Calculations on interstitial Li in Ni3(PO4)2 in R-3m with r2SCAN+U yield a partial atomic volume of a single added Li atom of 4.5 Å3 and a change in total magnetization of the cell upon insertion of one Li atom of 0.00 Bohr magnetons.